DFT results

MgZrPtPd in F-43m, neutral Pd-on-Pt antisite, 32-atom cell by r²SCAN+rVV10 -> DOS within ~0.4 eV of E_F 0.565 states/eV per atom
InMn4Nb in F-43m, No. 216, neutral In-on-Nb antisite, 24-atom supercell by HSE06 -> DOS within ~0.4 eV of E_F 0.269 states/eV per atom, spin polarization around the Fermi energy -35.34 %, total spin moment m_s of the cell 58.33 μB, largest single-site spin moment (m_max) 4.079 μB
Fe3Ti2Sc in P4/mmm, No. 123, W at the Ti position, 1 out of 8 by MVS -> DOS within ~0.4 eV of E_F 0.610 states/eV per atom
Zn2La5Te in I4/mcm, No. 140 by HSE06 -> DOS within ~0.4 eV of E_F 0.839 states/eV per atom
GaPt5Mg in P4/mmm, No. 123, As at the Ga position, 1 out of 4 by r2SCAN -> DOS within ~0.4 eV of E_F 0.661 states/eV per atom
Ga3In4Sr in P4/mmm, No. 123, neutral In-on-Ga antisite (8-fold site), 32-atom supercell by PBEsol -> DOS within ~0.4 eV of E_F 0.342 states/eV per atom
InRhLa in P31m, No. 157 by r2SCAN -> DOS within ~0.4 eV of E_F 0.708 states/eV per atom
Ni4Rh2WNb in Cmmm, No. 65 by LDA -> DOS within ~0.4 eV of E_F 0.929 states/eV per atom
W3NbS6Se2 in P3m1, No. 156, Cl at the Se position (site 2 of 2), 1 out of 8 by optB88-vdW -> DOS within ~0.4 eV of E_F 0.299 states/eV per atom
Al2NbTi3C2 in P3m1, No. 156, neutral Ti-site vacancy (site 2 of 3), 32-atom supercell by PBEsol -> DOS within ~0.4 eV of E_F 0.575 states/eV per atom
LaScGa2 in P4/mmm, Sr substituting for La, 1 in 8 by PBEsol -> DOS within ~0.4 eV of E_F 0.632 states/eV per atom
Rh12Ce4Si in Im-3m, No. 229, neutral Rh-site vacancy (9-fold site), 34-atom supercell by HSE06 -> DOS within ~0.4 eV of E_F 0.611 states/eV per atom
CsCl-type ZnY by PBEsol -> DOS within ~0.4 eV of E_F 0.912 states/eV per atom
AlGa2LaMg in I-4m2, No. 119, neutral Mg-on-Ga antisite, 25-atom supercell by r2SCAN -> DOS within ~0.4 eV of E_F 0.371 states/eV per atom
Ga2Ni2LaMg in P-3m1, No. 164, neutral Mg-on-Ni antisite, 24-atom supercell by PBEsol -> DOS within ~0.4 eV of E_F 0.637 states/eV per atom
Al3MoTi4 in Cm, No. 8 by PBEsol -> DOS within ~0.4 eV of E_F 0.844 states/eV per atom
Mo2TiHfN2 in Pm, No. 6 by r2SCAN -> DOS within ~0.4 eV of E_F 0.430 states/eV per atom
AgAu2Pd5 in Pbam, No. 55, Li at the Ag position, 1 out of 4 by PBEsol -> DOS within ~0.4 eV of E_F 1.095 states/eV per atom
Al7Cu4Co3 in P4/mmm, No. 123 by mBEEF -> DOS within ~0.4 eV of E_F 0.229 states/eV per atom, spin polarization around the Fermi energy 22.34 %, largest single-site spin moment (m_max) 0.837 μB
Ga3NiPt4Y2 in C222, No. 21 by HSE06 -> DOS within ~0.4 eV of E_F 0.389 states/eV per atom
SnPd4Ba2Sb3 in P-4m2, No. 115, neutral Sb-site vacancy (4-fold site), 30-atom supercell by r²SCAN+SOC -> DOS within ~0.4 eV of E_F 0.541 states/eV per atom
Ba2MgAu6Si in R-3m, In substituting for Au, 1 in 18 by optPBE-vdW -> DOS within ~0.4 eV of E_F 0.424 states/eV per atom
Ir3Ti5 in P4/mmm, No. 123, Mo at the Ti position (site 3 of 3), 1 out of 20 by HSE06 -> DOS within ~0.4 eV of E_F 0.418 states/eV per atom
LaY2InO in P4/mmm by r2SCAN -> DOS within ~0.4 eV of E_F 0.660 states/eV per atom